## Sc7InN8 (C2/m), +0.5% biaxial strain in the (010) plane
r²SCAN+D3(BJ)-ATM results
volume: 11.5 Å³ per atom

## trigonal Fe3Co10Mn (#156)
PET-OMat-S (machine-learned potential) results
formation energy: 0.04 eV per atom

## fluorite-type SiO2 (Fm-3m)
WC results
remark: doubtful: it includes the strain energy of another functional's geometry
energy relative to the P212121 structure: 878.2 meV/atom

## tetragonal Ta2RuFe (#123), on the lattice of V2RuFe
GGA-PBEsol results
mean distance to the nearest neighbour: 2.507 Å
mean distance from the Ta site to its 14 nearest neighbours: 2.695 Å

## tetragonal CsKAgInCl6 (#129)
GGA-PBEsol results
mean electron effective mass: 0.26 electron masses

## cubic La2Si2O7 (#227), -1.6% uniaxial strain along [001]
r²SCAN+rVV10 results
energy relative to the unstrained cell: 2.048 meV/atom
uniaxial stress, positive in tension: -3.613 GPa

## greenockite (CdS), -2.4% biaxial strain in the (0001) plane
GW (G0W0 from PBE) results
calculated smallest direct gap: 1.768 eV
measured: unstrained CdS (hexagonal, P63mc): band gap 2.42 eV

## tetragonal YAgTe2 (#113), -1% uniaxial strain along [110]
WC results
calculated band gap: 0.77 eV

## monoclinic InGaAs2 (#8), -3% biaxial strain in the (001) plane, other dimensions held
PBE+D3(BJ) results
calculated band gap: 0.21 eV
measured: Ga0.5In0.5As (alloy, F-43m): band gap 0.72 eV (polycrystal, 300 K, direct, n = 5e16 to 2.5e18 cm-3, photoconductivity)

## rhombohedral HgZnSeTe (#160)
GGA-PBEsol results
formation energy: -0.26 eV per atom

## Cu2ZnGeTe4 (I-4), +0.8% biaxial strain in the (001) plane
HSE results
calculated smallest direct gap: 0.633 eV

## CrVO3 (R3c)
AM05+U results
net magnetic moment: 0.20 μB per atom